Within DFT-r2SCAN, TiIrPdZn [I-4m2] is found to have a minimum Ir–Zn interatomic distance of 2.67 angstrom, a minimum Ti–Ir interatomic distance of 2.67 angstrom and a minimum Ti–Pd interatomic distance of 2.67 angstrom.

trigonal Co$_{2}$GaGe$_{2}$ (cobalt gallium germanide) [P$\bar{3}$m1, trigonal] was studied in DFT-r2SCAN, where its minimum Co–Ge interatomic distance equals 2.36 angstrom and its minimum Co–Ga interatomic distance equals 2.45 angstrom.

Within r2SCAN+rVV10, rhombohedral Tl$_{3}$In$_{4}$GaI$_{8}$ (thallium indium gallium iodide) [R$\bar{3}$m, rhombohedral] is found to have a minimum Ga–I interatomic distance of 3.36 angstrom, a minimum In–I interatomic distance of 3.42 angstrom and a minimum Tl–I interatomic distance of 3.45 angstrom.

CsAtBr4 [C2/c] was studied in r2SCAN+rVV10, where its minimum At–Br interatomic distance equals 2.74 angstrom and its minimum Cs–Br interatomic distance equals 3.65 angstrom.

CsBa2BiO5 [Immm] was studied in DFT-r2SCAN, where its minimum Bi–O interatomic distance equals 2.11 angstrom, its minimum Ba–O interatomic distance equals 2.60 angstrom and its minimum Cs–O interatomic distance equals 3.30 angstrom.

Within DFT-r2SCAN, monoclinic Ni$_{4}$PdSe$_{8}$ (nickel palladium selenide) [C2/m, monoclinic] is found to have a minimum Ni–Se interatomic distance of 2.36 angstrom and a minimum Pd–Se interatomic distance of 2.59 angstrom.

Li4FeSbO6 [C2] was studied in r2SCAN+U, where its minimum Sb–O interatomic distance equals 1.98 angstrom, its minimum Fe–O interatomic distance equals 2.02 angstrom and its minimum Li–O interatomic distance equals 2.07 angstrom.

Within DFT-r2SCAN, tetragonal intermetallic FeCo$_{4}$Ir [P4/mmm, tetragonal] is found to have a shortest Co–Co distance of 2.44 angstrom, a minimum Fe–Co interatomic distance of 2.46 angstrom and a minimum Co–Ir interatomic distance of 2.57 angstrom.

Within r2SCAN+U, cubic BaBi$_{4}$Cu$_{3}$O$_{12}$ (barium bismuth copper oxide) [Im$\bar{3}$, cubic] is found to have a minimum Cu–O interatomic distance of 1.97 angstrom, a minimum Bi–O interatomic distance of 2.23 angstrom and a minimum Ba–O interatomic distance of 2.92 angstrom.

trigonal PaNbVO$_{6}$ (protactinium niobium vanadium oxide) [P$\bar{3}$1c, trigonal] was studied in r2SCAN+U, where its minimum Nb–O interatomic distance equals 2.01 angstrom, its minimum V–O interatomic distance equals 2.10 angstrom and its minimum Pa–O interatomic distance equals 2.20 angstrom.

trigonal Rb$_{3}$CmSb$_{2}$O$_{6}$ [P$\bar{3}$m1, trigonal] was studied in DFT-r2SCAN, where its minimum Sb–O interatomic distance equals 1.94 angstrom, its Cm–O nearest-neighbor distance equals 2.35 angstrom and its minimum Rb–O interatomic distance equals 3.02 angstrom.

monoclinic Ba$_{2}$RhF$_{8}$ (barium rhodium fluoride) [C2/m, monoclinic] was studied in DFT-r2SCAN, where its minimum Rh–F interatomic distance equals 1.88 angstrom and its minimum Ba–F interatomic distance equals 2.55 angstrom.